{"formula": "orthorhombic SiO2 (silicon(IV) oxide)", "sg": "Ibam", "xc": "r²SCAN", "electron effective mass mn* (density of states) [m0]": 0.51, "CB effective density of states at 300 K [cm⁻³]": 9.1e+18, "CB1–CB2 separation [eV]": 2.85, "mh* [m0]": 4.7, "density-of-states mass md* for holes [m0]": 11, "effective density of states at the valence band edge at 300 K [cm⁻³]": 9.6e+20}